With r2SCAN, we obtain for RuSi₇Ge₈ (P4̄m2, #115) (distant pair) a minimum Ru–Ru separation of 5.538 Å.
Calculations on Cd₅RuTe₆ (P1, #1) (closely spaced impurity pair) with PBEsol yield a minimum Ru–Ru separation of 2.879 Å.